First-principles data

ScMn4P2 (space group P42/mnm) was studied in DFT (r2SCAN), where its Bader volume averaged over Sc sites equals 10.9 Å³, its Bader volume averaged over Mn sites equals 11.7 Å³ and its Bader volume averaged over P sites equals 18.5 Å³.
Within DFT (r2SCAN), the barium gold germanide BaAuGe (space group P-6m2) is found to have a Bader volume averaged over Ba sites of 27.9 Å³, a Bader volume averaged over Au sites of 30.5 Å³ and a Bader volume averaged over Ge sites of 26.4 Å³.
Within r2SCAN+rVV10, the rubidium mercury zinc chloride Rb2HgZn2Cl6 (space group P-1) is found to have a Bader volume averaged over Rb sites of 28.3 Å³, a Bader volume averaged over Hg sites of 41.5 Å³, a Bader volume averaged over Zn sites of 11.8 Å³ and a Bader volume averaged over Cl sites of 33.1 Å³.
intermetallic Nb5Ir4Ga (space group P4/mmm) was studied in DFT (r2SCAN), where its Bader volume averaged over Nb sites equals 13.3 Å³, its Bader volume averaged over Ir sites equals 19.0 Å³ and its Bader volume averaged over Ga sites equals 17.3 Å³.
Within r2SCAN+rVV10, the barium bismuth selenide Ba4Bi6Se13 (space group P21/m) is found to have a Bader volume averaged over Ba sites of 27.2 Å³, a Bader volume averaged over Bi sites of 24.6 Å³ and a Bader volume averaged over Se sites of 34.7 Å³.
Within r2SCAN+U, the potassium gadolinium copper fluoride KGdCu2F8 (space group I422) is found to have a Bader volume averaged over K sites of 17.2 Å³, a Bader volume averaged over Gd sites of 13.7 Å³, a Bader volume averaged over Cu sites of 10.9 Å³ and a Bader volume averaged over F sites of 14.0 Å³.
TaNiRuZn (space group F-43m) was studied in DFT (r2SCAN), where its Bader volume averaged over Ta sites equals 13.3 Å³, its Bader volume averaged over Ni sites equals 12.9 Å³, its Bader volume averaged over Ru sites equals 17.7 Å³ and its Bader volume averaged over Zn sites equals 11.4 Å³.
Within DFT (r2SCAN), intermetallic Nb2NiRuSn2 (space group I-42d) is found to have a Bader volume averaged over Nb sites of 15.9 Å³, a Bader volume averaged over Ni sites of 16.2 Å³, a Bader volume averaged over Ru sites of 21.0 Å³ and a Bader volume averaged over Sn sites of 21.7 Å³.
CsPTeO5 (space group P-1) was studied in DFT (r2SCAN), where its Bader volume averaged over Cs sites equals 36.5 Å³, its Bader volume averaged over P sites equals 2.9 Å³, its Bader volume averaged over Te sites equals 18.3 Å³ and its Bader volume averaged over O sites equals 16.3 Å³.
Ba4PtRe2O12 (space group C2/m) was studied in DFT (r2SCAN), where its Bader volume averaged over Ba sites equals 22.2 Å³, its Bader volume averaged over Pt sites equals 18.5 Å³, its Bader volume averaged over Re sites equals 8.7 Å³ and its Bader volume averaged over O sites equals 12.9 Å³.
the yttrium gold sulfide YAuS2 (space group R-3m) was studied in r2SCAN+rVV10, where its Bader volume averaged over Y sites equals 14.5 Å³, its Bader volume averaged over Au sites equals 32.9 Å³ and its Bader volume averaged over S sites equals 28.9 Å³.
Within r2SCAN+rVV10, C14H16N2S (space group P-1) is found to have a Bader volume averaged over C sites of 9.8 Å³, a Bader volume averaged over H sites of 6.1 Å³, a Bader volume averaged over N sites of 16.3 Å³ and a Bader volume averaged over S sites of 28.1 Å³.
the barium tin arsenide BaSnAs (space group P4/nmm) was studied in r2SCAN+rVV10, where its Bader volume averaged over Ba sites equals 28.1 Å³, its Bader volume averaged over Sn sites equals 34.5 Å³ and its Bader volume averaged over As sites equals 38.6 Å³.
the lithium copper indium fluoride LiCuInF6 (space group P42nm) was studied in r2SCAN+U, where its Bader volume averaged over Li sites equals 3.0 Å³, its Bader volume averaged over Cu sites equals 8.8 Å³, its Bader volume averaged over In sites equals 11.1 Å³ and its Bader volume averaged over F sites equals 13.8 Å³.
Within DFT (r2SCAN), intermetallic SrAu3In6 (space group P21/m) is found to have a Bader volume averaged over Sr sites of 19.1 Å³, a Bader volume averaged over Au sites of 27.5 Å³ and a Bader volume averaged over In sites of 23.6 Å³.
Within DFT (r2SCAN), intermetallic Ti2Ni2Ga (space group P4/mbm) is found to have a Bader volume averaged over Ti sites of 9.9 Å³, a Bader volume averaged over Ni sites of 15.6 Å³ and a Bader volume averaged over Ga sites of 17.3 Å³.
intermetallic La6Ag5Zn (space group Immm) was studied in DFT (r2SCAN), where its Bader volume averaged over La sites equals 25.1 Å³, its Bader volume averaged over Ag sites equals 30.6 Å³ and its Bader volume averaged over Zn sites equals 27.9 Å³.
Within DFT (r2SCAN), La2Rh3PdGa4 (space group P-4m2) is found to have a Bader volume averaged over La sites of 21.4 Å³, a Bader volume averaged over Rh sites of 21.9 Å³, a Bader volume averaged over Pd sites of 20.0 Å³ and a Bader volume averaged over Ga sites of 15.3 Å³.
Within DFT (r2SCAN), intermetallic Na2LiAu3 (space group P63/mmc) is found to have a Bader volume averaged over Na sites of 9.5 Å³, a Bader volume averaged over Li sites of 3.6 Å³ and a Bader volume averaged over Au sites of 30.9 Å³.
Within DFT (r2SCAN), intermetallic TaMnAl2 (space group P4mm) is found to have a Bader volume averaged over Ta sites of 17.0 Å³, a Bader volume averaged over Mn sites of 16.3 Å³ and a Bader volume averaged over Al sites of 12.2 Å³.
intermetallic SrCa2Ag2 (space group I4/mmm) was studied in DFT (r2SCAN), where its Bader volume averaged over Sr sites equals 25.5 Å³, its Bader volume averaged over Ca sites equals 18.3 Å³ and its Bader volume averaged over Ag sites equals 48.5 Å³.
Within r2SCAN+rVV10, the copper indium telluride CuIn2Te4 (space group C2/m) is found to have a Bader volume averaged over Cu sites of 15.1 Å³, a Bader volume averaged over In sites of 23.0 Å³ and a Bader volume averaged over Te sites of 36.6 Å³.
Sr3Pt2Cu4 (space group C2/m) was studied in DFT (r2SCAN), where its Bader volume averaged over Sr sites equals 18.8 Å³, its Bader volume averaged over Pt sites equals 30.6 Å³ and its Bader volume averaged over Cu sites equals 20.5 Å³.
Ba(OH)Cl·2H2O (space group P4/nmm) was studied in r2SCAN+rVV10, where its Bader volume averaged over Ba sites equals 25.0 Å³, its Bader volume averaged over O sites equals 15.9 Å³, its Bader volume averaged over H sites equals 1.7 Å³ and its Bader volume averaged over Cl sites equals 32.4 Å³.